| formula | case | theory | remark | distance between the projectile and the closest atom at time 27.2 fs [angstrom] | distance between the projectile and the closest atom at time 36.2 fs [angstrom] | distance between the projectile and the closest atom at time 65 fs [angstrom] | distance between the projectile and the closest atom at time 94.9 fs [angstrom] | distance between the projectile and the closest atom at time 118.9 fs [angstrom] | distance between the projectile and the closest atom at time 160.9 fs [angstrom] |
|---|---|---|---|---|---|---|---|---|---|
| Cl-Si(100)(2×1) with one Si-Cl bond on each dimer atom | one impact of a neutral 25 eV Ne atom, normal incidence, aimed 0.1 Å from the highest Si atom, on a line passing 0.75 Å from an Cl 1.9 Å above the top and 0.10 Å from an Si at the top, slab at 0 K, depths below the host's highest atom, negative above it | r2SCAN molecular dynamics | one trajectory, not a mean | 2.17 | 1.65 | 2.97 | 2.09 | 2.82 | 3.45 |